Simulation summary

TiNb4Se8Te2 (P3m1) by r2SCAN+rVV10 => enthalpy of formation -0.93 eV atom⁻¹
BiAc2Li4K2Sb3 (Cm) by PET-MAD-S 1.6 (machine-learned potential) => enthalpy of formation -0.92 eV atom⁻¹